Calculated properties

At the HISS+SOC level, CrTi₃C₂N₂ (P3m1, No. 156) (same cell size and shape as CrMo₃C₂N₂) shows a DOS near E_F (about ±0.2 eV) of 0.251 states/eV per atom.

According to DFT-HSE06, VCu₈ (I4/mmm, No. 139) (uniaxial strain ∥ [001]: +4.5%) (remark: not the ground state) has a DOS near E_F (about ±0.2 eV) of 0.255 states/eV per atom, a spin polarization around the Fermi energy of 7.46 % and a maximum local spin moment of 2.304 μ_B.

According to DFT-PBEsol, LaPtAuGa₂ (P4/nmm, No. 129) has a DOS near E_F (about ±0.2 eV) of 0.530 states/eV per atom.

At the DFT-PBEsol level, Mn2Al3Ga3 (Cmm2) shows a DOS near E_F (about ±0.2 eV) of 0.375 states/eV per atom, a spin polarization around the Fermi energy of 28.59 %, a maximum local spin moment of 1.923 μ_B and a total energy with respect to the C222-ordered phase of 8.168 meV/atom.

At the BEEF-vdW level, Sc₄W₃S (Cmmm, No. 65) shows a DOS near E_F (about ±0.2 eV) of 0.819 states/eV per atom.

According to LDA+SOC, β-zirconium has a DOS near E_F (about ±0.2 eV) of 1.812 states/eV per atom and an average v_F of 4.058 10⁵ m/s.

According to DFT-PBEsol, Sc₃RuIr₂Al₃ (P6̄2m, No. 189) (same cell size and shape as Sc₃RuIr₂Ga₃) (remark: doubtful) has a DOS near E_F (about ±0.2 eV) of 0.776 states/eV per atom.

According to DFT-r2SCAN, CsRuO₃ (R3̄m, No. 166) (same cell size and shape as RbRuO₃) (remark: doubtful: the average over energy may be far from the value at the Fermi level itself, and can even change the other way) has a DOS near E_F (about ±0.2 eV) of 0.458 states/eV per atom.